Simulation summary

* W(110) (clean surface), SiH3(NSi2H6) adsorbed on a full inhibitor layer of butanethiol (bound by BuSH → C4H9S* + ½ H2; 6.1 per nm²), less one molecule per cell,, in-plane cell area 1.48 nm²: r²SCAN+rVV10 (remark: the reference layer relaxed to a lower form) minimum interatomic distance between Si of the adsorbed molecule and H of the inhibitor layer 2.80 Å, vertical position of the precursor's Si atom relative to the topmost non-hydrogen atom of the unperturbed layer, positive above 2.3 Å, q<sub>Bader</sub> of the adsorbed molecule 0.01 e